First-principles data

Within PET-MAD-S 1.6 (machine-learned potential), N5Sc3Y2 (Immm, orthorhombic) is found to have an E_form of -2.1 eV atom⁻¹. Within r²SCAN, C2CrNb (P-6m2, hexagonal) is found to have an E_form of 0.0 eV atom⁻¹. Within PET-OMat-S (machine-learned potential), CGeSi2 (Cm, monoclinic) is found to have an E_form of 0.2 eV atom⁻¹. W6Re (C2/m) was studied in MACE-MPA-0 (machine-learned potential), where its E_form equals 0.0 eV atom⁻¹. Within LAK, Al3In3N4P2 (P3m1, trigonal) (remark: doubtful: it includes the strain energy of another functional's geometry) is found to have an E_form of -0.4 eV atom⁻¹. Within GGA-PBEsol, AlInO3 (Cm, monoclinic) is found to have an E_form of -2.3 eV atom⁻¹. Within PET-OMAD-S (machine-learned potential), In8As3PSb4 (P3m1) is found to have an E_form of -0.1 eV atom⁻¹. Within GGA-PBE, As2KMg4RbS2 (C222, orthorhombic) is found to have an E_form of -0.8 eV atom⁻¹.